Computed values

SiCl3–Cl bond-breaking step SiCl4* → SiCl3* + Cl* on Si-terminated t-MoSi2(112) with 4.0 N(CH3)2 nm⁻² preadsorbed, A = 1.24 nm²; rev-vdW-DF2 (remark: the barrier may be too low, as DFT didn't follow the whole path); d_TS(Si-Cl), breaking bond: 2.73 Å; imaginary frequency of the transition state (magnitude, rigid slab): 82 cm⁻¹; net Bader charge on the adsorbate in the activated complex: -0.75 e; ΔE_ZPE‡ for the forward reaction: -0.05 eV
the reaction SiHCl3* → SiHCl2* + Cl* on Si-terminated IrSi(011) (axes b < a < c) precovered with 5.1 F per nm², 1.57 nm² cell; rev-vdW-DF2 (remark: the saddle has no imaginary mode on a rigid slab; the saddle is mainly another motion than the bond's breaking); d_TS(Si-Cl), breaking bond: 2.22 Å; net Bader charge on the adsorbate in the activated complex: 0.00 e; ΔE_ZPE‡ for the forward reaction: 0.01 eV
SiCl4* → SiCl3* + Cl* step on RhSi(011) with Si termination, MnP prototype, axes b < a < c, and 10.1 F per nm² preadsorbed, A = 1.58 nm²; rev-vdW-DF2 (remark: the layer has a lower arrangement that the search missed; the saddle has no imaginary mode on a rigid slab; the surface itself rearranges; counts from the reactant's rearranged layer; the top may be too high, as its layer is in a higher form than the reactant's; may include a further rebuilding of the surface; the saddle is mainly another motion than the bond's breaking); d_TS(Si-Cl), breaking bond: 3.14 Å; net Bader charge on the adsorbate in the activated complex: -0.18 e; ΔE_ZPE‡ for the forward reaction: -0.02 eV
dissociation of adsorbed Si2Cl6 into adsorbed SiCl2SiCl3 and Cl on CO-precovered Ni/Si-terminated NiSi(111) (6.9 CO/nm²), A = 1.16 nm²; rev-vdW-DF2 (remark: the surface itself rearranges; the barrier may be too low, as DFT didn't follow the whole path); d_TS(Si-Cl), breaking bond: 3.17 Å; imaginary frequency of the transition state (magnitude, rigid slab): 16 cm⁻¹; net Bader charge on the adsorbate in the activated complex: -0.60 e; ΔE_ZPE‡ for the forward reaction: -0.04 eV